First-principles data

When hexagonal Ca3C3Se (space group P-6m2) is calculated with r²SCAN, the square root of the c-axis mean-square displacement (MSD) of Ca at 298 K is 0.115 Å, the rms displacement of Ca perpendicular to c at 298 K is 0.103 Å, the square root of the c-axis mean-square displacement (MSD) of C at 298 K is 0.101 Å, the rms displacement of C perpendicular to c at 298 K is 0.110 Å, the square root of the c-axis mean-square displacement (MSD) of Se at 298 K is 0.093 Å and the rms displacement of Se perpendicular to c at 298 K is 0.093 Å. We ran r²SCAN on monoclinic LiPrO2 (space group P21/c) and found that its root-mean-square displacement of lithium atoms along a at 298 K is 0.098 Å, its u_rms(Li) along b at 298 K is 0.090 Å, its square root of the c-axis mean-square displacement (MSD) of Li at 298 K is 0.153 Å, its root-mean-square displacement of praseodymium atoms along a at 298 K is 0.066 Å, its u_rms(Pr) along b at 298 K is 0.063 Å and its square root of the c-axis mean-square displacement (MSD) of Pr at 298 K is 0.068 Å. We ran r²SCAN on orthorhombic AuCrSnSe3 (space group Cmcm) and found that its root-mean-square displacement of tin atoms along a at 298 K is 0.108 Å, its u_rms(Sn) along b at 298 K is 0.127 Å, its square root of the c-axis mean-square displacement (MSD) of Sn at 298 K is 0.143 Å, its root-mean-square displacement of selenium atoms along a at 298 K is 0.098 Å, its u_rms(Se) along b at 298 K is 0.116 Å and its square root of the c-axis mean-square displacement (MSD) of Se at 298 K is 0.087 Å. We ran r²SCAN on tetragonal LaIr2B2C (space group I4/mmm) and found that its square root of the c-axis mean-square displacement (MSD) of C at 298 K is 0.062 Å and its rms displacement of C perpendicular to c at 298 K is 0.079 Å. We ran r²SCAN on orthorhombic LaPtGe2 (space group Cmcm) and found that its root-mean-square displacement of lanthanum atoms along a at 298 K is 0.081 Å, its u_rms(La) along b at 298 K is 0.081 Å, its square root of the c-axis mean-square displacement (MSD) of La at 298 K is 0.083 Å, its root-mean-square displacement of platinum atoms along a at 298 K is 0.080 Å, its u_rms(Pt) along b at 298 K is 0.077 Å and its square root of the c-axis mean-square displacement (MSD) of Pt at 298 K is 0.076 Å. We ran r²SCAN on monoclinic Y2Te4O11 (space group C2/c) and found that its root-mean-square displacement of yttrium atoms along a at 298 K is 0.072 Å, its u_rms(Y) along b at 298 K is 0.076 Å, its square root of the c-axis mean-square displacement (MSD) of Y at 298 K is 0.084 Å, its root-mean-square displacement of tellurium atoms along a at 298 K is 0.081 Å, its u_rms(Te) along b at 298 K is 0.082 Å and its square root of the c-axis mean-square displacement (MSD) of Te at 298 K is 0.080 Å. When trigonal SrMg2FeH8 (space group P-3m1) is calculated with r²SCAN, the square root of the c-axis mean-square displacement (MSD) of Sr at 298 K is 0.083 Å, the rms displacement of Sr perpendicular to c at 298 K is 0.098 Å, the square root of the c-axis mean-square displacement (MSD) of Mg at 298 K is 0.091 Å, the rms displacement of Mg perpendicular to c at 298 K is 0.087 Å, the square root of the c-axis mean-square displacement (MSD) of Fe at 298 K is 0.078 Å and the rms displacement of Fe perpendicular to c at 298 K is 0.064 Å. We ran r²SCAN on orthorhombic Gd2WO6 (space group P212121) and found that its root-mean-square displacement of gadolinium atoms along a at 298 K is 0.071 Å, its u_rms(Gd) along b at 298 K is 0.070 Å, its square root of the c-axis mean-square displacement (MSD) of Gd at 298 K is 0.070 Å, its root-mean-square displacement of tungsten atoms along a at 298 K is 0.061 Å, its u_rms(W) along b at 298 K is 0.062 Å and its square root of the c-axis mean-square displacement (MSD) of W at 298 K is 0.062 Å. When C2H7GdO8S (space group P-1) is calculated with r²SCAN+rVV10, the root-mean-square displacement of carbon atoms along a at 298 K is 0.105 Å, the u_rms(C) along b at 298 K is 0.107 Å, the square root of the c-axis mean-square displacement (MSD) of C at 298 K is 0.118 Å, the root-mean-square displacement of oxygen atoms along a at 298 K is 0.110 Å, the u_rms(O) along b at 298 K is 0.119 Å and the square root of the c-axis mean-square displacement (MSD) of O at 298 K is 0.116 Å. When monoclinic MgZn2Se3 (space group Cc) is calculated with r²SCAN, the root-mean-square displacement of magnesium atoms along a at 298 K is 0.117 Å, the u_rms(Mg) along b at 298 K is 0.117 Å, the square root of the c-axis mean-square displacement (MSD) of Mg at 298 K is 0.120 Å, the root-mean-square displacement of zinc atoms along a at 298 K is 0.116 Å, the u_rms(Zn) along b at 298 K is 0.116 Å and the square root of the c-axis mean-square displacement (MSD) of Zn at 298 K is 0.118 Å. We ran r²SCAN on HoPt2In (space group P63/mmc) and found that its square root of the c-axis mean-square displacement (MSD) of Ho at 298 K is 0.075 Å, its rms displacement of Ho perpendicular to c at 298 K is 0.082 Å, its square root of the c-axis mean-square displacement (MSD) of Pt at 298 K is 0.084 Å, its rms displacement of Pt perpendicular to c at 298 K is 0.083 Å, its square root of the c-axis mean-square displacement (MSD) of In at 298 K is 0.105 Å and its rms displacement of In perpendicular to c at 298 K is 0.077 Å. When BaVTeO6 (space group P-31c) is calculated with r²SCAN, the square root of the c-axis mean-square displacement (MSD) of Ba at 298 K is 0.081 Å, the rms displacement of Ba perpendicular to c at 298 K is 0.108 Å, the square root of the c-axis mean-square displacement (MSD) of V at 298 K is 0.092 Å, the rms displacement of V perpendicular to c at 298 K is 0.073 Å, the square root of the c-axis mean-square displacement (MSD) of Te at 298 K is 0.084 Å and the rms displacement of Te perpendicular to c at 298 K is 0.068 Å.